[PET-OMat-S (machine-learned potential)] Ir2Ga3 (P-3m1): cell volume per atom = 16.3 A^3/atom
[r2SCAN meta-GGA] TlMgAlCl6 (P312): effective mass of electrons = 1.10 m0
[DFT (PBEsol)] ZnCd4SeTe4 (No. 160): cell volume per atom = 31.6 A^3/atom
[r2SCAN meta-GGA] K2WO2F4 (C2/m) (remark: doubtful: two programs disagree under PBEsol): static ε_r = 10.1
[HSE12s] GaZn2PdBa (No. 44), external pressure of 2 GPa: cell volume per atom = 21.6 A^3/atom
[AM05] Li2YAlSeS3 (Pm): formation enthalpy = -1.40 eV atom⁻¹
[DFT (PBEsol)] Al9RuMo2 (No. 149) (remark: without LO-TO splitting): ω_max(Γ) = 380 1/cm
[DFT (PBEsol)] AlN (P42/mnm): min. optical phonon freq. at Γ (imag. as negative) = 141.2 1/cm, isotropic average of the lattice thermal conductivity tensor at 300 K = 213.8 W/(m K), lattice thermal conductivity perpendicular to the c axis at 300 K = 184.3 W/(m K), c-axis phonon thermal conductivity κ_ph at T = 300 K = 272.7 W/(m K), lattice thermal conductivity (κ_xx + κ_yy + κ_zz)/3 at 300 K with one isotope per element = 214.0 W/(m K) [expt.: AlN (P63mc): thermal conductivity 170 W/(m K) (packaging material); AlN (phase not stated): thermal conductivity 180 W/(m K) (ceramic, sintered with 8% Y2O3, yttrium aluminate second phase); AlN (wurtzite, P63mc): thermal conductivity 2.5 W/(cm K), or 250 W/(m K) (single crystal, 300 K)]
[HSE06 hybrid DFT] delta-SnAu, +3% [1-100] uniaxial strain (remark: doubtful: the k-mesh, or the interpolation on it, may be too coarse; without LO-TO splitting): ω_max(Γ) = 155 1/cm
[DFT-LDA] La2SbSe (C2/m): cell volume per atom = 30.0 A^3/atom
[r2SCAN meta-GGA] CdMgSSe (No. 156), external pressure of 1 GPa (remark: without LO-TO splitting): ω_max(Γ) = 340 1/cm
[HSE12s] Ir2RuW (No. 119): theoretical band gap E_g = 0.00 eV
[HSE06 hybrid DFT] Y6WO12 (R-3), -2.4% uniaxial strain along [0001] (remark: without LO-TO splitting): ω_max(Γ) = 836 1/cm
[r2SCAN meta-GGA] NbSi (No. 63) (remark: without LO-TO splitting): ω_max(Γ) = 462 1/cm
[PET-OMat-S (machine-learned potential)] PdRu7 (No. 229): formation enthalpy = 0.62 eV atom⁻¹
[HSE06 hybrid DFT] Zn4SnSb (P4/mmm) (remark: doubtful): average DOS within approximately ±0.2 eV of the Fermi level = 0.247 states/eV per atom
[DFT (PBEsol)] SnZnCu2S2Te2 (No. 42), external pressure of 2 GPa: cell volume per atom = 22.8 A^3/atom
[rVV10] GaAl3N3Bi (No. 156): formation enthalpy = -0.94 eV atom⁻¹
[r2SCAN meta-GGA] AlNb (No. 11): cell volume per atom = 16.7 A^3/atom
[MS0] Al2Ga2N3P (No. 35), (001) biaxial strain, ε = +0.5%: theoretical band gap E_g = 0.38 eV
[r2SCAN meta-GGA] Pd2NaH (No. 227): theoretical density = 6.189 g/cm3, mean distance to the closest neighbouring atom = 2.123 Å, length of lattice vector a = 7.981 Å, mean distance between the sodium site and the 20 closest atoms = 3.368 Å
[SCAN] scandium(III) selenide (No. 11) (remark: doubtful: it includes the strain energy of another functional's geometry): formation enthalpy = -1.90 eV atom⁻¹
[DFT (PBEsol)] CoPdNi4 (F-43m): elastic stiffness constant C44 = 105.8 GPa, maximum site-projected spin moment = 2.019 Bohr magnetons, polycrystalline Poisson's ratio ν (Hill average) = 0.309, isotropic aggregate V_P = 5.881 km s⁻¹, polycrystalline transverse sound velocity = 3.091 km s⁻¹, Debye temperature from elastic constants = 456.7 K
[DFT-LDA] SnAgBaNaS4 (No. 82): theoretical band gap E_g = 1.02 eV
[r²SCAN+D3(BJ)-ATM] CdCs2S2 (No. 72), +1.6% (010) biaxial strain, out-of-plane dimension fixed: theoretical direct gap E_g,dir = 2.716 eV
[PET-OMat-S (machine-learned potential)] LiZrCu4 (F-43m): B_0 = 107 GPa
[MS-B86bl] Mo2Hf2SSe5Te2 (No. 6) (remark: doubtful: it includes the strain energy of another functional's geometry): formation enthalpy = -0.70 eV atom⁻¹
[r2SCAN meta-GGA] ordered LaP0.75Sb0.25 (No. 65), with the lattice vectors of Y4P3Sb: min. optical phonon freq. at Γ (imag. as negative) = 74.50 1/cm
[r2SCAN meta-GGA] AlSiP (R3m), +2.25% biaxial strain in the (11-20) plane: length of lattice vector a = 3.907 Å, length of lattice vector c = 29.30 Å, theoretical density = 2.251 g/cm3, mean distance to the closest neighbouring atom = 2.362 Å, smallest first-neighbour distance of silicon = 2.319 Å, maximum first-shell bond length around silicon = 2.537 Å
[r²SCAN+D4] Cd3HgS2Se2 (Pmm2): cell volume per atom = 26.9 A^3/atom
[MACE-MPA-0 (machine-learned potential)] NaRbSe (No. 129) (remark: without LO-TO splitting): ω_max(Γ) = 191 1/cm
[r2SCAN meta-GGA] scheelite-type BaMoO4 (I41/a), +0.75% biaxial strain in the (001) plane: min. optical phonon freq. at Γ (imag. as negative) = 78.69 1/cm, mean clamped-ion dielectric constant = 3.364, polarization-averaged long-wavelength refractive index = 1.834, n_e − n_o = -0.007